Calculated properties

At the HSEsol level, a (100)-oriented orthorhombic GeSi5 surface (Imm2, no. 44) (3.9 Å film, hydrogen-capped) shows an ionization energy of 5.56 eV.
At the PBE level, a gallium-on-silicon substitution (site 4 of 4) in trigonal TaSi4C5 (P3m1, no. 156) (1 in 28) shows a lattice constant a of 3.162 Å, a lattice constant c of 13.12 Å, a mean distance from the doped site to its 4 nearest neighbours of 2.047 Å and a change in volume per atom of 0.497 %.
According to PBEsol, a neutral platinum vacancy in Pt (27-atom cell) has a density of states within about 0.4 eV of the Fermi level of 1.432 states/eV per atom.
According to MACE-MPA-0 (machine-learned potential), a neutral S vacancy in wurtzite MgS (P63mc) (under +1.6% of biaxial strain in the (0001) plane, 36-atom cell, S-rich) has a formation energy of 4.69 eV.
At the PBE level, a (100)-oriented orthorhombic CrYO3 surface (8.4 Å film) (remark: not the ground state) shows a surface energy of 1.40 J/m².
At the PBE+D3(BJ) level, hexagonal MoZrS4 (P-6m2, no. 187) shows a lattice constant a of 3.335 Å and a lattice constant c of 12.00 Å.
At the HSE06 level, an isolated sheet of monoclinic VHfSe4 (C2/m, no. 12) (1 layer) shows a largest spin moment on one atom of 1.663 μB.
According to vdW-DF-cx, a (11-20)-oriented rhombohedral Ga2AsBi surface (R3m, no. 160) (6.4 Å film) has a density of states within about 0.2 eV of the Fermi level of 0.107 states/eV per atom.
According to r2SCAN+rVV10, a sheet of r-BN (R3m) (2 layers) has a cleavage energy of 0.40 J/m².
According to PBE, the (100) surface of NbPSe (Immm) (5.1 Å film) has a work function of 4.64 eV.
At the PBEsol level, an antimony-on-silicon substitution (next to 3 Ge, 5 Mo and 2 Si) in orthorhombic Mo3GeSi5 (Fmm2, no. 42) (1 in 15) shows a substitution energy of 2.26 eV.
According to PBEsol, a neutral Ag vacancy in MgAg6Cl8 (Fm-3m) (30-atom cell) has a mean outward shift of the defect site's first shell of neighbours of 0.057 Å and a largest shift of a host atom of 0.106 Å.
According to LDA, a silver-on-cadmium substitution (next to 3 Se and 1 Te) in rhombohedral Cd4SSeTe2 (R3m, no. 160) (1 in 16) (remark: doubtful: it includes the strain energy of another functional's geometry) has a substitution energy of 1.36 eV.
According to PBE, a (100)-oriented orthorhombic SnSiGe2 surface (Pmn2_1, no. 31) (4.1 Å film, hydrogen-capped) has an ionization energy of 4.94 eV.
According to r2SCAN, a lead-on-sodium substitution in orthorhombic NaIO2F2 (Cmcm, no. 63) (1 in 4) (remark: doubtful) has a net spin moment of the cell of 0.335 μB and a largest spin moment on one atom of 0.078 μB.
At the HSE06 level, a (110)-oriented tetragonal InScN2 surface (P4/mmm, no. 123) (11.4 Å film) shows a computed band gap of 0.91 eV.
At the PBE level, Pb substituting for V in Zr3VN4 (P4/mmm) (1 in 4) shows a density of states within about 0.4 eV of the Fermi level of 0.327 states/eV per atom, a spin polarisation near the Fermi level of 10.37 % and a largest spin moment on one atom of 1.828 μB.
At the PBE level, a (11-20)-oriented wurtzite InSb surface (P6_3mc, no. 186) (6.9 Å film) shows a surface energy of 0.32 J/m².
According to r2SCAN, a (100)-oriented wurtzite-derived ZnSiN2 surface (13.1 Å film) has a mean distance to the nearest neighbour of 1.771 Å, a distance between the film's outermost nuclei of 11.60 Å and a shortest distance between two atoms of 1.636 Å.
According to LDA, a (010)-oriented orthorhombic PtSi surface (Pnma, no. 62) (5.4 Å film) (remark: doubtful: it includes the strain energy of another functional's geometry) has a surface energy of 1.95 J/m².
According to HSE03, a bismuth-on-molybdenum substitution in 2H-MoS2 (under +1% of biaxial strain in the (0001) plane, 1 in 8) (remark: doubtful) has a net spin moment of the cell of 1 μB.
According to LDA, the (100) surface of Cs2TiBrICl4 (I4mm) (7.4 Å film) has an ionization energy of 6.45 eV.
According to PBE, CuAg2TeS3Cl (Cm) has a computed band gap of 0.99 eV.
According to PBE, a (100)-oriented tetragonal PbMgO2 surface (P4/nmm, no. 129) (4.8 Å film) has a mean distance to the nearest neighbour of 2.052 Å, a distance between the film's outermost nuclei of 3.438 Å and a shortest distance between two atoms of 1.853 Å.
At the PBEsol level, a (10-10)-oriented rhombohedral FeCo surface (R-3m, no. 166) (4.3 Å film) (remark: doubtful) shows a density of states within about 0.2 eV of the Fermi level of 1.139 states/eV per atom.
At the PBE+D3(BJ) level, trigonal SnSTe (P3m1, no. 156) shows a lattice constant a of 3.865 Å, a lattice constant c of 12.09 Å, a density of 5.913 g/cm³, a mean distance to the nearest neighbour of 2.739 Å and a mean spacing of the layers of 6.044 Å.
According to MS2, the (0001) surface of hcp Cu (P63/mmc) (22.7 Å film) has a density of states within about 0.2 eV of the Fermi level of 0.341 states/eV per atom.
According to PBE, a (100)-oriented tetragonal In3AsSb2 surface (I-4m2, no. 119) (9.2 Å film) has a surface energy of 0.36 J/m².
According to HSEsol, rhombohedral AlScO3 (R3c, no. 161) has a computed widest gap near the Fermi level of 6.688 eV and a computed gap between filled and empty levels of 6.688 eV.
At the PBEsol level, a (100)-oriented orthorhombic MoWTa surface (Fmm2, no. 42) (6.4 Å film) shows a work function of 4.12 eV.
According to PBE, the (11-20) surface of NaCrSe2 (R-3m) (3.7 Å film) has a largest spin moment on one atom of 3.426 μB.
According to LDA, the neutral sulfur vacancy (next to 3 V) in hexagonal VMoS4 (P-6m2, no. 187) (24-atom cell) has a density of states within about 0.4 eV of the Fermi level of 0.242 states/eV per atom.